Calculated properties

Task: estimate the LDA result for Dy-substituted wurtzite AlN (16.7% cation-site substitution) (unstressed, disorder represented by a single Al40Dy8N48 quasirandom cell) (remark: the same calculation in r2SCAN+rVV10 missed its lab check).
Answer: basal-plane high-frequency permittivity ε∞,11, 3 ∥ c 5.12 and out-of-plane optical dielectric constant (parallel to c) 5.27

Q: What does r2SCAN molecular dynamics give for one impact of a neutral 50 eV Ar atom on restructured a-Si3N4 with NH2 and NH (projectile launched perpendicular to the surface, aimed to miss nitrogen 4.2 Å deep by 1.12 Å and silicon 5.2 Å deep by 0.41 Å, 0 K substrate, depths taken from the highest host atom, negative above it) (remark: one trajectory, not a mean; a learned potential made the glass)?
A: The shortest projectile–atom distance in the 0.8 fs snapshot is 2.98 Å, the shortest projectile–atom distance in the 5 fs snapshot is 2.57 Å, the shortest projectile–atom distance in the 9.2 fs snapshot is 2.29 Å, the shortest projectile–atom distance in the 13.4 fs snapshot is 2.20 Å, the shortest projectile–atom distance in the 17.6 fs snapshot is 2.33 Å and the shortest projectile–atom distance in the 21.9 fs snapshot is 2.30 Å.

Q: What does r2SCAN give for wurtzite-structure AlN containing 8.33 at.% strontium and 8.33 at.% tin relative to total cations (unstressed, disorder represented by a single Al40Sr4Sn4N48 quasirandom cell) (remark: the same calculation in r2SCAN+rVV10 missed its lab check)?
A: The basal-plane high-frequency permittivity ε∞,11, 3 ∥ c is 4.65 and the out-of-plane optical dielectric constant (parallel to c) is 4.83.

Q: What does HSE06 give for low-density amorphous InGaZnO4 (5.24 g/cm³) with one O atom replaced by N (½N2 and ½O2 reservoirs, electron chemical potential at the CBM, O site with Ga/Zn/In bonds of 1.82/1.90/2.11 Å in the defect-free cell) (remark: a learned potential made the glass; not checked against measurements, and a related check on crystals missed; one site in one model)?
A: The E_form, charge state +1 is 6.21 eV.